Computed values

formula	space group	method	remark	energy of mixing from ThN and YN in the Fm-3m structure [meV/atom]
N$_{4}$Th$_{3}$Y	Pm-3m	r2SCAN	doubtful	20.18